Computed values

Na4SnO3 in Cc by r²SCAN → band gap pressure coefficient 5.2 meV/GPa, theoretical derivative of the band gap with respect to ln V -0.20 eV, theoretical aV (lowest direct gap) -0.57 eV, bulk modulus B 38.5 GPa